Calculated properties

Compound & System & Functional & Remark & net unpaired spin inside the atomic Voronoi polyhedron [electrons] \\
\hline
Si-I & Se-vacancy complex (V$_{Si}$–Se$_{Si}$), charge -1, spin 1/2, about Cs symmetry, nucleus: Si with 4 Si at 2.36 Å, 4.08 Å from the atom with the most spin, mean of 2 alike & PBEsol on HSE06 geometries & not a gapped ground state in this method; sensitive to the k-mesh & 0.014 \\